{"compound": "AgIr3Sc4 (11-20)", "space_group": "R-3m", "system": "6.8 Å film", "method": "HSE06", "vacuum work function [eV]": 3.91}
{"compound": "CsGeSbBr6", "space_group": "P312", "method": "r2SCAN", "calculated E_gap [eV]": 2.99}
{"compound": "Tl3Eu (111)", "space_group": "Pm-3m", "system": "8.2 Å film", "method": "r2SCAN", "remark": "doubtful", "DOS near E_F (about ±0.2 eV) [states/eV per atom]": 0.963}
{"compound": "SnGe2Si9", "space_group": "R3", "method": "HSE06", "lattice constant a [angstrom]": 6.789, "c-axis lattice parameter [angstrom]": 19.43}
{"compound": "Au2NiLa (001)", "space_group": "Cmcm", "system": "15.0 Å film", "method": "BLYP", "remark": "doubtful: it includes the strain energy of another functional's geometry", "γ_surf [J/m²]": 0.64}
{"compound": "FeCo2Pt5Ni2", "space_group": "P2/m", "method": "PBEsol+DMFT", "largest lasting magnetic moment of any d shell in the paramagnetic regime [μB]": 2.643, "largest instantaneous d-shell moment m_inst [μB]": 2.857}
{"compound": "HfTi2Si2", "space_group": "P4/mbm", "system": "neutral Ti vacancy, 30-atom cell", "method": "HSE06", "DOS near E_F (about ±0.4 eV) [states/eV per atom]": 0.524}
{"compound": "Ni7RhYMg3", "space_group": "Cm", "system": "cadmium dopant on a magnesium site (Cd_Mg) (next to 1 Mg, 9 Ni, 3 Rh and 3 Y), 1 in 9", "method": "r2SCAN+SOC", "remark": "doubtful: it includes the strain energy of another functional's geometry", "ΔE_sub [eV]": 0.44}
{"compound": "RuV2Ti (110)", "space_group": "F-43m", "system": "10.6 Å film", "method": "PBEsol", "vacuum work function [eV]": 4.55}
{"compound": "CuMg2", "space_group": "Fddd", "system": "neutral magnesium monovacancy (V_Mg) (site 1 of 2), 36-atom cell", "method": "mBEEF", "DOS near E_F (about ±0.4 eV) [states/eV per atom]": 0.324}
{"compound": "AlGa5InAs7", "space_group": "R3m", "system": "neutral gallium monovacancy (V_Ga) (site 2 of 5), 42-atom cell", "method": "AM05", "remark": "doubtful", "total spin magnetic moment of the cell [μB]": 1}
{"compound": "NdSb2O4I", "space_group": "P4/mmm", "method": "r2SCAN", "calculated E_gap [eV]": 0.79}
{"compound": "PdBa2Ge", "space_group": "R3m", "method": "PET-MAD-S 1.6 (machine-learned potential)", "shear modulus (VRH average) [GPa]": 5.71, "E_VRH [GPa]": 15.25, "stiffness matrix element C11 [GPa]": 40.47, "stiffness matrix element C12 [GPa]": 19.60, "stiffness matrix element C13 [GPa]": 2.68, "stiffness matrix element C33 [GPa]": 22.20}
{"compound": "AlRh2Ta", "system": "(110) surface slab, about 10 Å thick, with In for the outermost Al", "method": "r2SCAN", "remark": "doubtful", "DOS near E_F (about ±0.2 eV) [states/eV per atom]": 0.681}
{"compound": "Rb2PdH4", "space_group": "P42/mnm", "system": "(100) surface, 8.7 Å film", "method": "HISS", "calculated lowest direct bandgap [eV]": 4.515}
{"compound": "BeCs2O2 (010)", "space_group": "C2/m", "system": "11.7 Å film", "method": "LDA", "remark": "doubtful: it includes the strain energy of another functional's geometry", "γ_surf [J/m²]": 0.21}